Simulation summary

At the PBE level, N substituting for C (site 2 of 8) in TaSi3C4 in P3m1 (4.17% N) (remark: doubtful: the average over energy may be far from the value at the Fermi level itself, and can even change the other way) shows a N(E) within ~0.4 eV of E$_{F}$ of 0.155 states/eV per atom.